clean GaAs(110) under −3.0% biaxial strain, neutral Al atom on Ga's site, lateral cell area of 1.27 nm² | r2SCAN+rVV10 | Bader charge of the Al atom in the top atomic layer: 1.97 e | Bader charge of the Al atom in the second atomic layer: 2.09 e | Bader charge of the Al atom in the third atomic layer: 2.12 e | Bader atomic charge of Al in the fourth atomic layer from the surface: 2.13 e | q_Bader(Al), sixth atomic layer: 2.13 e
4H-SiC in P63mc, hexagonal, defect pair of Ga replacing Si and P replacing Si, 4H polytype, charge 0, on the Si site with 4 C at 1.89 to 1.90 Å and the Si site with 4 C at 1.88 to 1.89 Å, atom: P with 4 C at 1.78 to 1.83 Å, part of the defect | PBEsol ΔSCF on r2SCAN geometries (remark: such values missed their lab check, which had only other elements) | P 2p core-level shift with respect to P_Si in the +1 charge state: -0.48 eV
(2×1)-reconstructed Si(100) surface with each dimer atom capped by a single Cl, etch step (*O)(*Si)(*SiCl)SiCl + Cl(g) → (*Si)(*SiCl)SiCl2 + *O• (Cl• breaking the Si-O back bond, from the Si side; O inserted in one of its back bonds), 1.18 nm² slab model | rev-vdW-DF2//r2SCAN+rVV10 (remark: not checked against measurements; other bonds change too; without the halogen atom's spin-orbit coupling) | E(product) − E(separated reactants): -1.18 eV
In-Ga-Zn oxide (amorphous, 2:1:2 metal atomic ratio), Ga atom (bonded to 5 O; 3.87 Å from the defect) at an O vacancy holding one H (charge +1; as H on metal; the missing O was bonded to 2 In and 1 Zn; nearest metals In at 2.1 Å, Zn at 2.5 Å, Zn at 2.6 Å, In at 2.7 Å and Zn at 3.2 Å) | HSE06 on r2SCAN geometries (remark: such values missed their lab check; a learned potential made the glass) | nuclear quadrupole coupling constant C_Q of ⁷¹Ga: -19.2 MHz